DFT results

According to LC-ωPBE, an O vacancy near the polar 4H-SiC/SiO$_{2}$ interfaces (model 4) (3.3 Å into the amorphous SiO2 from interface 1, the Si face, (0001), of 4H-SiC against SiO2, total charge 0, reaction: Si-Si + a free H atom → Si• + H-Si, or a bridge of H) (remark: one path at one site in one model; may include a change elsewhere in the stack; the start is hardly a minimum; not checked against measurements) has a forward barrier of 0.03 eV and a reaction energy (final less initial state) of -2.44 eV.
At the HISS level, threefold-coordinated Si atom bonded to two Si and one O, close to the HfO$_{2}$/Si(001) interface (0.6 Å into the Si from interface 2, the lower (001) face of Si against HfO2, total charge -1, reaction: Si-H → bare Si + H in a nearby bond) (remark: one path at one site in one model; a carrier stays in the bands, so the reacting atoms have another charge; the same calculation in HSE06 missed its lab check) shows a forward barrier of 2.92 eV, a reverse barrier of 0.61 eV and a reaction energy (final less initial state) of 2.31 eV.
At the r²SCAN+rVV10 level, a Ge dangling bond (backed by two Ge and one O) near the interface of Al2O3 on Ge(001) (0.3 Å into the Ge from interface 2, the lower (001) face of Ge against Al2O3, total charge 0, reaction: Ge-H + H2O → Ge-OH + H2) (remark: one path at one site in one model; not checked against measurements) shows a forward barrier of 1.67 eV, a reverse barrier of 0.73 eV and a reaction energy (final less initial state) of 0.94 eV.
At the HSE06 level, an O vacancy near the interface of amorphous HfO2 on amorphous SiO2 (0.6 Å into the amorphous HfO2 from interface 2, total charge 0, reaction: the O vacancy + H2 → 2 H on its cations) (remark: one path at one site in one model; not checked against measurements) shows a forward barrier of 0.45 eV, a reverse barrier of 2.13 eV and a reaction energy (final less initial state) of -1.69 eV.
At the HISS level, a threefold-coordinated Ga atom with one dangling bond and three N neighbours, near the interface between HfO$_{2}$ and GaN(0001) (0.7 Å into the GaN from interface 1, the Ga face, (0001), of GaN against HfO2, total charge 0, reaction: Ga-H + H′2 → Ga-H′ + HH′) (remark: one path at one site in one model; not checked against measurements) shows a forward barrier of 1.56 eV, a reverse barrier of 1.56 eV and a reaction energy (final less initial state) of 0.00 eV.
According to HISS, threefold-coordinated Ge atom bonded to two Ge and one O, close to the GeO$_{2}$/Ge(001) interface (0.9 Å into the Ge from interface 1, total charge -1, reaction: Ge-H → bare Ge + H in a nearby bond) (remark: one path at one site in one model; more than one step, with one saddle converged; a carrier stays in the bands, so the reacting atoms have another charge; not checked against measurements) has a forward barrier of 2.27 eV and a reverse barrier of 0.74 eV.
At the r2SCAN level, an As• site back-bonded to two Ga and one As, near the interface of Al$_{2}$O$_{3}$ grown on As-terminated GaAs(001) (1.2 Å into the GaAs from interface 1, the upper As-terminated (001) face of GaAs against Al2O3, total charge -1, reaction: As-H + H in a bond of the channel → bare As + H2) (remark: one path at one site in one model; the bonds that change differ from those named; not checked against measurements) shows a forward barrier of 1.35 eV, a reverse barrier of 1.27 eV and a reaction energy (final less initial state) of 0.08 eV.
According to RPBE, a dangling bond on an N atom bonded to three Ga, near the Al$_{2}$O$_{3}$–Al$_{0.25}$Ga$_{0.75}$N(0001) interface (1.0 Å into the Al0.25Ga0.75N from interface 2, the N face, (000-1), of Al0.25Ga0.75N against Al2O3, total charge 0, reaction: N-H → bare N + H on a nearby anion) (remark: one path at one site in one model; not checked against measurements) has a forward barrier of 1.76 eV, a reverse barrier of 0.02 eV and a reaction energy (final less initial state) of 1.74 eV.
At the HSE06 level, a regular Si-O bond near the interface of amorphous La2O3 on amorphous SiO2 (2.7 Å into the amorphous SiO2 from interface 1, total charge 0, reaction: Si-O + NH3 → Si-NH2 + H-O) (remark: one path at one site in one model; not checked against measurements) shows a forward barrier of 2.58 eV, a reverse barrier of 2.66 eV and a reaction energy (final less initial state) of -0.08 eV.
At the r2SCAN level, a regular Si-O bond near the interface of HfO2/SiO2 on Si(110) (1.0 Å into the amorphous SiO2 from interface 1, the upper (110) face of Si against SiO2, total charge 0, reaction: among the atoms of Si-O + H2, a step that breaks H-H and forms O-H and Si-H) (remark: one path at one site in one model; a more direct path may be much lower; may include a change elsewhere in the stack; the reactants have a lower arrangement; not checked against measurements) shows a forward barrier of 1.35 eV.
At the HISS level, threefold-coordinated Ge atom bonded to two Ge and one O, close to the HfO$_{2}$/Ge(001) interface (0.4 Å into the Ge from interface 2, the lower (001) face of Ge against HfO2, total charge 0, reaction: Ge• + H2O → Ge-OH + H) (remark: one path at one site in one model; the start was held apart, and is no minimum; the released atom ends up bonded, not free; may include a change elsewhere in the stack; more than one step, with one saddle converged; the path dips below its start; not checked against measurements) shows a forward barrier of 0.83 eV.
At the RPBE level, a germanium dangling bond with two Si back-bonds and one Ge back-bond near the SiO$_{2}$/Si$_{0.5}$Ge$_{0.5}$(001) interface, Si$_{0.5}$Ge$_{0.5}$ relaxed (0.9 Å into the Si0.5Ge0.5 from interface 1, total charge 0, reaction: Ge-H + HF → Ge-F + H2) (remark: one path at one site in one model; not checked against measurements) shows a forward barrier of 1.74 eV, a reverse barrier of 0.89 eV and a reaction energy (final less initial state) of 0.85 eV.
At the RPBE level, a Si dangling bond back-bonded to three N atoms near the interface of Si$_{3}$N$_{4}$ on the polar faces of Al$_{0.25}$Ga$_{0.75}$N (1.0 Å into the amorphous Si3N4 from interface 2, the N face, (000-1), of Al0.25Ga0.75N against Si3N4, total charge 0, reaction: Si-H + H2O → Si-OH + H2) (remark: one path at one site in one model; not checked against measurements) shows a forward barrier of 1.59 eV, a reverse barrier of 1.32 eV and a reaction energy (final less initial state) of 0.27 eV.
At the HSE06 level, a Si dangling bond (backed by two Si and one Ge, a model of the Pb1 centre) near the interface of SiO$_{2}$ on strained Si$_{0.75}$Ge$_{0.25}$(001), lattice-matched in-plane to Si (1.0 Å into the Si0.75Ge0.25 from interface 1, total charge 0, reaction: Si-F + H2O → Si-OH + HF) (remark: one path at one site in one model; a higher saddle may be missing; not checked against measurements) shows a forward barrier of 1.37 eV and a reverse barrier of 1.02 eV.
According to r²SCAN+rVV10, an O vacancy near the interface of SiO$_{2}$ on polar Al$_{0.25}$Ga$_{0.75}$N surfaces (1.1 Å into the amorphous SiO2 from interface 2, the N face, (000-1), of Al0.25Ga0.75N against SiO2, total charge 0, reaction: Si-Si + H2 → Si-H + H-Si) (remark: one path at one site in one model; not checked against measurements) has a forward barrier of 2.42 eV, a reverse barrier of 1.75 eV and a reaction energy (final less initial state) of 0.66 eV.
At the r²SCAN+rVV10 level, a regular Si-Ge bond near the interface of SiO2 on Ge(001) (0.2 Å into the amorphous SiO2 from interface 2, total charge 0, reaction: Si-Ge + HF → Si-F + H-Ge) (remark: one path at one site in one model; an end point may not be fully relaxed; the path dips below its start; not checked against measurements) shows a forward barrier of 1.31 eV and a reaction energy (final less initial state) of -0.45 eV.